Computed values

Crystal; Space group; Case; Method; Remark; Result
(100) Mg2In5Bi surface; No. 55; 6.8 Å thick film; HSE06; doubtful: it includes the strain energy of another functional's geometry; γ_surf 0.32 J m⁻²
Ni2CuIn2; -; (11-20)-oriented film, thickness t ≈ 8 Å (ordered-cell indices), Sn substitution at the outermost In sites; SOGGA; -; mean density of states in a window of roughly ±0.2 eV centred on E_F 0.673 states/eV per atom